{"compound": "double perovskite Ba2ScNbO6", "method": "r2SCAN+rVV10 (on a learned potential's structures, which DFT didn't relax again where its forces were small, with any size correction from that potential's own relaxations)", "3D O vacancy migration barrier [eV]": 1.20}
{"compound": "Zr2TiN", "space_group": "P6_3/mmc, hexagonal", "system": "face: (0 0 1)", "method": "r2SCAN", "surface energy of the most stable (001) termination [J/m^2]": 1.77, "Φ_(001) (most stable termination) [eV]": 4.20}